Formula & System & Method & Remark & I$_{IR}$ per cell (E ⊥ surface) [km/mol] \\
\hline
low-cristobalite SiO$_{2}$(101) (single-silanol coverage: 4.9 nm⁻²) & band of the symmetric C-H stretch of CH3 bonded to N (one mode per cell) at the reacting site after the step O-HfCl3* + MeNH2 → O-HfCl2(NHMe)* + HCl (earlier: HfCl4 binds at O-H and loses Cl as HCl), slab model with a cell area of 1.6 nm² & PBEsol & not checked against measurements; another conformer than in r2SCAN+rVV10; the product may have lower forms & 0.2 \\